Crystal & Space group & Case & Theory & Remark & Surface energy [J/m²] & measured \\
\hline
orthorhombic TiSiO₄ & Cmmm & (010) surface, 12.7 Å film & DFT (PBE) & - & 0.9 & - \\
orthorhombic FeCoNi₂B₂ & Fmm2 & (110) surface, 7.3 Å film & DFT-LDA & doubtful: it includes the strain energy of another functional's geometry & 3.1 & - \\
NaCl-type TlI & - & (110) surface, 7.6 Å film & PET-MAD-S 1.6 (machine-learned potential) & - & 0.2 & - \\
Mg3STe2 & P3m1 & (11-20) surface, 8.7 Å film & r2SCAN meta-GGA & doubtful: it includes the strain energy of another functional's geometry & 0.4 & - \\
LaCuOS & P-6m2 & (11-20) surface, 6.0 Å film & PBE+U+D3 & - & 0.6 & - \\
orthorhombic LaGa₂ & Imma & (001) surface, 4.2 Å film & optB86b-vdW & doubtful: it includes the strain energy of another functional's geometry & 1.3 & - \\
CrB-type ZrNi & - & (010) surface, 14.8 Å film & EAM (force field) & - & 2.0 & - \\
MgZn2-type YRe₂ & - & (10-10) surface, 14.1 Å film & DFT (PBE) & - & 2.0 & - \\
trigonal Sn₃PtTe₈ & P-3m1 & (10-10) surface, 3.7 Å film & DFT (PBEsol) & doubtful: it includes the strain energy of another functional's geometry & 0.3 & - \\
fcc Cu & - & (001) surface, 8.9 Å film & PET-MAD-S 1.6 (machine-learned potential) & - & 1.8 & Cu (Fm-3m): mean surface energy 1.72 J/m² (solid at melting point) \\
monoclinic FeTi₂S₄ & C2/m & (110) surface, 9.5 Å film & r2SCAN meta-GGA & doubtful: it includes the strain energy of another functional's geometry & 1.0 & - \\
tetragonal ordered SrHf₀.₅Ti₀.₅O₃ & I4/m & (100) surface, 5.6 Å film & DFT (PBEsol) & - & 1.1 & - \\